Computed values

compound, space group, system, theory, volume [Å³/atom]
Ta2Ga, P63/mmc, -, HSE06, 16.8
TiZrZn2, Fm-3m, -, vdW-DF-cx, 16.5
ScGaAl2N4, Cmmm, -, PBEsol, 9.4
Ti2VSi2, P4/mbm, -1% uniaxial strain along [110], BEEF-vdW, 14.5
IrNiSi, P42/mmc, -, r2SCAN+rVV10, 13.4
ordered Mg0.4Hg0.2Zn0.4Te, R3m, 2 GPa, HSE06, 30.8
Sr2CuAgP2, P-6m2, -, r²SCAN, 22.1
ordered MgS0.5Te0.5, R3m, -, PET-OMAD-S (machine-learned potential), 27.5
Zr3RhAl3Ge2, P-62m, -, PET-OMat-S (machine-learned potential), 17.6
Hf4P, Pm-3m, -, PBEsol, 22.0
Sn3Ge2C, I-4m2, +1% [001] uniaxial strain, HSE06, 24.0
MgAcGeBr, R-3m, -, HSE06+D3(BJ), 29.4